Calculated properties

r2SCAN predicts that the (11-20) face of cobalt platinum germanide (CoPtGe₄) (R-3m, rhombohedral) (film thickness 6.1 Å) has an average nearest-neighbor distance of 2.397 Å, a height difference between the highest and lowest nuclei in the film of 4.216 Å and a smallest interatomic separation of 2.353 Å.